First-principles data

MgZnO2(Pmc21):Sb_Zn 12.5%, 2.6×10²¹ cm⁻³, ordered alloy, periodic array of neutral dopants, at the undoped r2SCAN lattice, site symmetry m, no spin-orbit coupling by LAK on r2SCAN geometries (remark: not checked against measurements; the host is distorted throughout the cell; another form is close in energy, and other methods may prefer it) → computed mean energy of the majority-spin Sb p level in the gap above the valence band edge 3.01 eV, computed bottom of the majority-spin Sb p level in the gap above the valence band edge 2.76 eV, computed top of the majority-spin Sb p impurity band in the band gap, measured from the valence band maximum 3.15 eV, electron filling of the majority-spin antimony p level in the bandgap 100 %, share on Sb of the majority-spin Sb p level in the gap 50 %